DFT results

1. zinc-blende Si0.5Ge0.5 (F-43m), complex of a substitutional phosphorus impurity at the germanium site and a substitutional boron impurity at the germanium site, an ordered alloy, charge 0, Cs symmetry, local vibrational mode: the 9th highest of 10, in a phonon gap: DFT (r2SCAN) largest single-atom fractional contribution to the mode kinetic energy among the 3 Si neighbors 2.10 Å away from the B of the defect 0.18, squared amplitude of the normalized mass-weighted eigenvector on a Si atom 2.12 Å from the defect B 0.15, fractional contribution of the defect's boron atom to the kinetic energy of the mode 0.13, kinetic energy fraction of the mode localized on the 2nd largest contributor of the 3 Si neighbors at 2.10 Å from the defect B 0.13, kinetic energy fraction of the mode localised on the 3rd largest contributor of the 3 Si neighbours at 2.10 Å from the defect B 0.06
2. hydroxylated α-Al2O3(0001), with 15.3 bridging OH per nm², surface O atom (bonded to 2 Al, and to Si of the adsorbate; accepting an H bond from O; 0.1 Å above the adsorbate-free surface's top heavy atom; one of 2 alike) beside the adsorbed product of the step O-H* + O-Si(OEt)3* → (O)2Si(OEt)2* + EtOH (earlier: Si(OEt)4 binds at O-H and loses OEt as EtOH), coverage 0.73 per nm²: PBEsol ΔSCF on r²SCAN+rVV10 geometries (remark: its lab check passed, but had no case like this; the product may have lower forms) O 1s binding energy (referenced to the vacuum level of the adsorbate-free surface, calibrated to one measured line) 535.32 eV, oxygen 1s core-electron binding energy shift (ΔCEBE) from the same level in the substrate 0.98 eV
3. bare TiO2(110) in the rutile structure, ordered monolayer of the carboxylic acid C8H8O2 (R-COOH → RCOO* + H*, R = benzyl, H* on a surface anion), 3.49 molecules per square nanometre, with 2 in the computational cell: rev-vdW-DF2 (remark: this kind of calculation missed its lab check; sensitive to the slab's thickness; such tilts were far too large) mean polar angle of the tail axes w.r.t. the surface normal 58.5 deg
4. 4H-SiC, substitutional technetium impurity at the silicon site, 4H polytype, charge 0, spin 1/2, on the quasi-cubic site of Si, about C1 symmetry, nucleus: Tc with 4 C at 1.97 to 2.04 Å, part of the defect and with the most spin: PBEsol on HSE06 geometries local spin population from Voronoi analysis 0.731 electrons
5. OH adsorbed on Ir(111) precovered with 2.5 Me-amd per nm², 1.61 nm² cell, Me-amd: N,N'-dimethylacetamidinate: rev-vdW-DF2 net charge of the adsorbed species by Bader analysis -0.48 e, ΔWF on adsorption 0.04 eV, harmonic ν_max of the adsorbate 3569 cm^-1
6. monoclinic Ga2O3, complex of a substitutional magnesium impurity at the gallium site and a substitutional beryllium impurity at the gallium site, global-minimum configuration found for each charge state: hybrid DFT (HSE06) (remark: the pair may not be bound; not checked against measurements) lowest eigenvalue of the elastic dipole tensor in charge state -2, with the Fermi level at the VBM (positive for lattice expansion) -5.1 eV, intermediate principal component of the defect elastic dipole in charge state -2, Fermi energy at the valence-band maximum, positive for a defect that expands the host -4.1 eV, largest principal elastic dipole component, q = -2, Fermi level referenced to and set at the VBM (positive sign for lattice dilation) -2.0 eV
7. pristine monoclinic HfO2(-111), O atom (bonded to H and C, and to Hf of the surface; donating an H bond to O) of intact adsorbed CF3COOH, adsorbed at an areal density of 0.76/nm²: r²SCAN ΔSCF on r²SCAN+rVV10 geometries (remark: its lab check passed, but had no case like this; at best metastable, as a reacted form is lower; a bond of the surface opens) O 1s binding energy (referenced to the vacuum level of the adsorbate-free surface, calibrated to one measured line) 538.07 eV, oxygen 1s core-electron binding energy shift (ΔCEBE) from the same level in the substrate 2.59 eV, initial-state contribution to the O 1s core-level shift relative to the substrate peak 1.45 eV, O 1s XPS shift due to final-state effects, measured from the substrate's own peak 1.14 eV
8. a-Ga-Zn-O (cation ratio Ga:Zn = 1:2), Ga atom (bonded to 4 O; 3.41 Å from the defect) at an O vacancy holding two H (charge 0; as two H on metals; the missing O was bonded to 1 Ga and 3 Zn; nearest metals Ga at 1.8 Å, Zn at 2.1 Å, Zn at 2.2 Å, Zn at 3.1 Å and Zn at 3.2 Å): LAK on r²SCAN geometries (remark: such values missed their lab check; a learned potential made the glass; includes a lasting rearrangement of the glass) ⁷¹Ga NMR quadrupolar coupling parameter C_Q 16.2 MHz
9. AlN(0001) with 75 % F coverage relative to top-layer Al, reaction Al(OCH3)* + F* + CH3OH(g) → Al(OCH3)2* + HF(g) at a top Al atom (originally bonded to 3 N and 3 F), A = 1.33 nm² per surface cell: HSE06-D3(BJ)//r²SCAN+rVV10 (remark: not checked against measurements; a state may be metastable; the polar slab has an unscreened field) ΔE of ligand uptake -0.10 eV
10. the gas-phase reaction MoH2Cp2 + SiH(NH2)3 → MoH3Cp + Si(NH2)3(cyclo[CHCHCHCHCH]), second reactant: a molecular model of a hydride on nitride; surface modeled: silicon nitride: ωB97X-D3(BJ) molar reaction entropy Δ_rS at T = 298 K and p = 1 bar 68.2 J/(mol K), zero-point energy difference (products minus reactants) -19.4 kJ mol⁻¹
11. In-Ga-Zn oxide (amorphous, 3:2:1 metal atomic ratio), Zn atom (bonded to 4 O; 3.70 Å from the defect) at interstitial H (charge -1; as H on metal; nearest metals In at 1.8 Å, Ga at 2.5 Å, Zn at 2.7 Å, In at 3.0 Å and Ga at 3.1 Å): DFT (r2SCAN) (remark: such values missed their lab check; a learned potential made the glass; usually not the lowest form at this charge) zinc-67 quadrupolar coupling C_Q 30.9 MHz, electric field gradient asymmetry parameter 0.47
12. F-43m AlSb with [O_Sb] = 1.1×10²¹ cm⁻³ (6.25% of Sb sites), neutral-dopant supercell, cell held at the pristine r2SCAN+rVV10 lattice, point symmetry 3m at the site, spin-orbit coupling omitted: DFT (r2SCAN) (remark: not checked against measurements) doping-induced shift of the lowest level of the split valence band edge (majority spin) -0.085 eV, spectral weight carried by the lowest level split from the top of the valence band, for majority spin 50 %, energy of the second-lowest majority-spin VBM-derived level relative to the undoped VBM 0.016 eV, spectral weight of the second-lowest-energy component of the split valence band maximum in the majority-spin channel 20 %
13. monoclinic ZrO2 (P21/c), substitutional indium impurity at the zirconium site: r²SCAN with HSE06 band edges (remark: a further charge may be stable; this method missed its lab check) q_max (stable charge states) 1 e, lowest charge state that is stable -1 e
14. Ga_i in amorphous Ga2O3, for q = +1, averaged over cells with only the lowest-energy site of each counted: DFT (r2SCAN) (remark: this method missed its lab check; a learned potential made the glass; charge or spin leaves the guest in some cells) first-neighbour distance of the Ga atom 1.90 Å
15. Ru(0001) (clean surface), surface Ru atom (bonded to 9 Ru, and to 2 C of the adsorbate; 0.1 Å above the adsorbate-free surface's top heavy atom; one of 2 alike) beside intact adsorbed ZrCp(NMe2)3, adsorbed at an areal density of 0.99/nm²: r²SCAN on r²SCAN+rVV10 geometries (remark: partly dissociated, with a bond stretched by over 18%) ground-state QTAIM charge of Ru 0.09 e, q_Bader(Ru) with the core hole (hole charge included) -0.22 e
16. polar orthorhombic (Pca21) Hf0.5Zr0.5O2 with Be on 3.12% of the cation sites and compensating vacancies on 1.56% of the O sites, ε_xx = ε_yy = +2% referred to the polar phase's (111) plane, this phase's own lowest-energy orientation, one SQS realization, Zr16Hf15BeO63: r²SCAN+rVV10 effective number of nearest neighbors of Be 3.0, mean bond length around Be 1.562 Å, effective number of nearest neighbors of Hf 6.6, mean bond length around Hf 2.134 Å, effective number of nearest neighbors of Zr 6.5, mean bond length around Zr 2.150 Å